{"formula": "the reaction Si(CH3)(N(C(CH3)(NCH3))(CH3))* → Me-amd* + SiCH3* on Ir(111)", "case": "Me-amd: N,N'-dimethylacetamidinate", "xc": "optB88-vdW//rev-vdW-DF2", "remark": "the same calculation in rev-vdW-DF2 missed its lab check", "energy barrier for the surface reaction from the adsorbed initial state [eV]": 0.22}